Simulation summary

Q: What does r2SCAN+D4 give for monoclinic Cu<sub>2</sub>SiSe<sub>3</sub> (Cc, No. 9)?
A: The bulk elastic modulus is 75 GPa.